Computed values

Compound; Space group; System; Functional; Remark; Result
rutile-phase TiO2 containing 1 Gd and 1 Ta in place of Ti atoms per 16 formula units; -; stress-free Cm structure, most stable atomic arrangement found, ideal rutile cell setting (a ≤ b); LDA; "not checked against measurements; the rutile cell can't hold a distortion that may lower it; functionals disagree on how polar it is; undoped rutile TiO2 comes out much too soft; includes local shifts around the defects"; "mean polar displacement of Ti along a 0.003 Å; mean polar displacement of Ti along b 0.003 Å; mean polar displacement of Ti along c 0.018 Å"
Ge(001)-(2×1)-H surface; -; reaction SnCl2(g) + H* → SnHCl2* (insertion in a surface bond) at a surface Ge atom, A = 2.56 nm² per surface cell; transition-state theory on HSE06-D3(BJ)//r2SCAN+rVV10; "not checked against measurements; a lower path may exist"; "log10 of the rate of crossing the barrier in s⁻¹ (from the gas at 1 Torr, per free site, 300 °C) -3.8; log10 of the rate of crossing the barrier in s⁻¹ (from the gas at 1 Torr, per free site, 400 °C) -3.0; log10 of the rate of crossing the barrier in s⁻¹ (from the gas at 1 Torr, per free site, 500 °C) -2.3; log10 of the rate constant of crossing the barrier in s⁻¹ (from the adsorbed state, 300 °C) 0.2; log10 of the rate constant of crossing the barrier in s⁻¹ (from the adsorbed state, 400 °C) 2.1; log10 of the rate constant of crossing the barrier in s⁻¹ (from the adsorbed state, 500 °C) 3.5"
bilayer of SnSSe (S-Sn-Se from the bottom) sliding from AbC AcB to AbC BaC stacking; -; registry given bottom first, anions in caps; LDA; not checked against measurements; peak interlayer shear stress (out of AbC BaC stacking) 663 MPa
ZrSiO4; I41/amd; La on Zr's site next to La on Zr's site, charge +2, spin 2, about C2 symmetry, nucleus: O with 1 Si at 1.60 Å, 1 Zr at 2.15 Å and 1 La at 2.46 Å, 2.4 Å from the atom with the most spin, mean of 2 alike; HSE; the defect's images may have set the spin's place; net p spin on the atom (in its PAW sphere) 0.095 electrons